DFT results

Zn2VSe4 in I-4 was studied in HSE06 hybrid DFT, where its net magnetic moment μ equals 0.14 μB/atom.
Within DFT-LDA, TiNi2Pt2 in P2/m (superlattice period 1 + 1) is found to have a net magnetic moment μ of 0.12 μB/atom.